{"formula": "orthorhombic Ba₂YInTe₅", "sg": "Cmc2₁", "case": "for T = 300 K", "xc": "r²SCAN+rVV10", "median phonon group velocity (heat-carrying modes, minimum-κ direction) [km s⁻¹]": 1.1, "median τ of heat-carrying phonons along the direction of lowest κ [ps]": 23}
{"formula": "rhombohedral In₂GaVO₆", "sg": "R3", "xc": "r²SCAN+U", "centroid of the In-projected phonon DOS [cm^-1]": 171, "centroid of the Ga-projected phonon DOS [cm^-1]": 223, "centroid of the V-projected phonon DOS [cm^-1]": 293, "centroid of the O-projected phonon DOS [cm^-1]": 436}
{"formula": "trigonal CaMg₂N₂", "sg": "P-3m1", "case": "for T = 600 K", "xc": "r²SCAN", "third-order anharmonic force in classically sampled thermal configurations as a percent of the harmonic force": 21, "4ph percentage of the scattering rate of heat-carrying modes": 13, "Wigner coherence term as a percentage of total κL": 7}
{"formula": "orthorhombic MgFe₂O₄", "sg": "Cmcm", "xc": "r²SCAN+U", "single-axis rms displacement u_rms (Mg, 298 K) [angstrom]": 0.104, "single-axis rms displacement u_rms (Fe, 298 K) [angstrom]": 0.066, "single-axis rms displacement u_rms (O, 298 K) [angstrom]": 0.073}